First-principles data

[PBEsol] tetragonal potassium tetrafluoroaluminate (KAlF₄) [P4/mbm], neutral fluorine interstitial, 24 atoms per supercell: total magnetic moment per cell = 1 μ_B, maximum atom-resolved spin moment = 0.454 μ_B
[LAK] monoclinic CdZnW₂O₈ [P2], neutral vacancy on the tungsten sublattice (6-fold site), 24 atoms per supercell: total magnetic moment per cell = 6 μ_B, maximum atom-resolved spin moment = 1.076 μ_B
[rev-vdW-DF2] CdCl2 [C2/m], Ga substituting for Cd, 1 in 12: total magnetic moment per cell = 1 μ_B, maximum atom-resolved spin moment = 0.391 μ_B
[BLYP+D3] orthorhombic Na₂LiGaAs₂ [Cmce], substitutional germanium impurity at the arsenic site (site 1 of 2), 1 out of 8 (remark: doubtful: the moment doesn't fit the electron count, so bands are partly filled on this k-mesh): total magnetic moment per cell = 0.552 μ_B, maximum atom-resolved spin moment = 0.202 μ_B
[LDA] MoO3-II [P21/m], F substituting for O (site 2 of 3), 4.17% F (remark: doubtful): total magnetic moment per cell = 0.325 μ_B, maximum atom-resolved spin moment = 0.077 μ_B
[r²SCAN] tetragonal InGa₂AlAs₄ [P4̄m2], neutral vacancy on the arsenic sublattice (next to 2 Ga and 2 In), 64 atoms per supercell: total magnetic moment per cell = 1 μ_B, maximum atom-resolved spin moment = 0.083 μ_B
[LDA] trigonal ordered Mg₀.₂₅Zn₀.₇₅O [P3m1], substitutional nitrogen impurity at the oxygen site (site 1 of 4), 1 out of 16 (remark: doubtful: the moment doesn't fit the electron count, so bands are partly filled on this k-mesh): total magnetic moment per cell = 0.755 μ_B, maximum atom-resolved spin moment = 0.418 μ_B
[r²SCAN] monoclinic MgCd₄ZnTe₆ [Cm], substitutional antimony impurity at the cadmium site (site 4 of 4), 1 out of 12: total magnetic moment per cell = 1 μ_B, maximum atom-resolved spin moment = 0.347 μ_B
[PBEsol] HfZr3O8 [Amm2], Nb substituting for Zr (site 2 of 2), 1 in 6: total magnetic moment per cell = 1 μ_B, maximum atom-resolved spin moment = 0.436 μ_B
[PBE+D3] α-gallium oxide, neutral vacancy on the gallium sublattice, 40 atoms per supercell: total magnetic moment per cell = 2.999 μ_B, maximum atom-resolved spin moment = 0.380 μ_B
[PBEsol0] trigonal ordered In₀.₅Al₀.₅N [P3m1], substitutional carbon impurity at the nitrogen site (next to 4 Al), x_C = 25% (remark: doubtful): total magnetic moment per cell = 0.277 μ_B, maximum atom-resolved spin moment = 0.099 μ_B
[optB88-vdW] orthorhombic Ga₂AlN₃ [Imm2], substitutional mercury impurity at the gallium site, 1 out of 10: total magnetic moment per cell = 0.953 μ_B, maximum atom-resolved spin moment = 0.140 μ_B
[PBE] hexagonal TiSiC₂ [P6₃mc], substitutional phosphorus impurity at the carbon site (next to 1 Si and 3 Ti), 1 out of 16: total magnetic moment per cell = 0.985 μ_B, maximum atom-resolved spin moment = 0.151 μ_B
[LDA] CuAlCr4S8 [I-4m2], Co substituting for Cr, 1 in 8: total magnetic moment per cell = 21 μ_B, maximum atom-resolved spin moment = 3.217 μ_B
[PBEsol] HfCoNiSi2 [C2/m], Zn substituting for Co, 1 in 6 (remark: doubtful): total magnetic moment per cell = 0.761 μ_B
[revPBE+U] LaB2O4Cl [P-1], Ge substituting for B (site 1 of 2), 1 in 8: total magnetic moment per cell = 0.999 μ_B, maximum atom-resolved spin moment = 0.333 μ_B
[PBE+D3(BJ)] rhombohedral HfZrN₂Cl₂ [R3m], neutral vacancy on the zirconium sublattice, 24 atoms per supercell: total magnetic moment per cell = 2 μ_B, maximum atom-resolved spin moment = 0.347 μ_B
[RPBE] Mg3ZnO4 [P4/mmm], N substituting for O (site 3 of 3), under +1.6% of biaxial strain in the (001) plane, 1 in 16 (remark: doubtful: the moment doesn't fit the electron count, so bands are partly filled on this k-mesh): total magnetic moment per cell = 0.630 μ_B, maximum atom-resolved spin moment = 0.222 μ_B
[r²SCAN] Al4PAs3 [R3m], Se substituting for P, 1 in 4 (remark: doubtful): total magnetic moment per cell = 0.333 μ_B, maximum atom-resolved spin moment = 0.011 μ_B
[PBEsol] rhombohedral InGaAl₂O₆ [R3], neutral vacancy on the aluminum sublattice (site 2 of 2), 40 atoms per supercell: total magnetic moment per cell = 3 μ_B, maximum atom-resolved spin moment = 0.344 μ_B
[r²SCAN] BaAg2SnSe4 [I222], neutral Ag-on-Sn antisite, 32-atom cell (remark: doubtful: the moment doesn't fit the electron count, so bands are partly filled on this k-mesh): total magnetic moment per cell = 0.523 μ_B, maximum atom-resolved spin moment = 0.075 μ_B
[PBE] hexagonal TaNb₆P₇ [P6̄m2], neutral vacancy on the niobium sublattice (site 2 of 3), 42 atoms per supercell (remark: doubtful): total magnetic moment per cell = 0.431 μ_B, maximum atom-resolved spin moment = 0.116 μ_B
[PBEsol] Bi₂InSbTe₆, substitutional phosphorus impurity at the tellurium site (site 2 of 6) in a sheet, 1 out of 12 (remark: doubtful): total magnetic moment per cell = 0.211 μ_B, maximum atom-resolved spin moment = 0.014 μ_B
[r²SCAN] schiavinatoite (BNbO₄), neutral vacancy on the boron sublattice, 36 atoms per supercell (remark: doubtful: the moment doesn't fit the electron count, so bands are partly filled on this k-mesh): total magnetic moment per cell = 2.893 μ_B, maximum atom-resolved spin moment = 0.499 μ_B